First-principles data

N on O's site with added H near the interface of amorphous Al2O3 on amorphous InGaZnO4, 2.7 Å into the amorphous InGaZnO4 from interface 2; HSE06 (remark: one site in one model; its depth differs with its charge); net spin moment (charge state +4): 2 μB; largest Hirshfeld spin of one atom, on N (charge state +4): 0.95 μB
V_O–Cl complex near the a-SiO2/a-InGaZnO4 interface, model 2, at a depth of 1.7 Å in amorphous SiO2 from interface 1; HSE06 (remark: one site in one model); net spin moment (charge state 0): 1 μB; length of the Cl atom's shortest bond, to Si (charge state 0): 2.031 Å; intrinsic atomic orbital (IAO) charge of the Cl atom (charge state 0): -0.27 e; largest Hirshfeld spin of one atom, on Si (charge state 0): 0.57 μB
C dangling bond back-bonded to three Si atoms near the interface of SiO2 on the polar faces of 4H-SiC (model 3), C-face (000-1) 4H-SiC under study at interface 2 with SiO2, defect depth 0.9 Å in the 4H-SiC; HSE06 (remark: one site in one model); net spin moment (charge state 0): 1 μB; length of the C atom's shortest bond, to Si (charge state 0): 1.846 Å; intrinsic atomic orbital (IAO) charge of the C atom (charge state 0): -0.82 e; largest Hirshfeld spin of one atom, on C (charge state 0): 0.61 μB
O vacancy close to the Si(111)/SiO2 interface, at a depth of 5.6 Å in amorphous SiO2 from interface 2, 2-fold coordinated by Si; HSE06 (remark: one site in one model); net spin moment (charge state +2): 0.00 μB; shortest distance across the vacancy, Si-Si (charge state +2): 4.66 Å